DFT results

| Formula | Symmetry | Theory | Remark | Formation enthalpy [eV per atom] |
|---|---|---|---|---|
| NiTi2Te4 | C2/m | r2SCAN meta-GGA | - | -0.65 |
| Ca$_3$Zn$_2$As$_4$ | C2/m | PET-OMat-S (machine-learned potential) | - | -0.83 |
| In$_3$Se$_2$S | P3m1 | rev-vdW-DF2 | - | -0.53 |
| CoPtNi$_2$Al$_4$ | I4mm | PET-OMat-S (machine-learned potential) | - | -0.70 |
| D1a WNi$_4$ | - | HSE06 hybrid DFT | doubtful: it includes the strain energy of another functional's geometry | 0.06 |
| CClN | R3m | PET-MAD-S 1.6+D3(BJ) (machine-learned potential) | - | 0.27 |
| TiAu$_4$ | I4/m | LAK | doubtful: it includes the strain energy of another functional's geometry | -0.17 |
| Ag2HgSnSe2Te2 | C2 | optPBE-vdW | - | -0.15 |
| Mg$_4$GaSn$_5$ | P4/mmm | MS-PBEl | - | -0.13 |
| HfZrTiVS$_8$ | P2/m | rev-vdW-DF2 | - | -1.43 |
| SrHgS$_2$O$_8$ | R$\bar{3}$ | r2SCAN+rVV10 | doubtful: it includes the strain energy of another functional's geometry | -1.86 |
| SnSi$_5$Ge$_6$ | P3m1 | DFT-LDA | doubtful: it includes the strain energy of another functional's geometry | 0.07 |
| TaW$_2$S$_6$ | Cm | vdW-DF | doubtful: it includes the strain energy of another functional's geometry | -1.01 |
| TiSn2Pt2Se10 | P3m1 | rev-vdW-DF2 | - | -0.50 |
| LiZn2GaS4 | I-42m | PBEsol+D3 | doubtful: it includes the strain energy of another functional's geometry | -1.01 |
| MgAu$_2$F$_{12}$ | P$\bar{4}$m2 | rev-vdW-DF2 | - | -1.33 |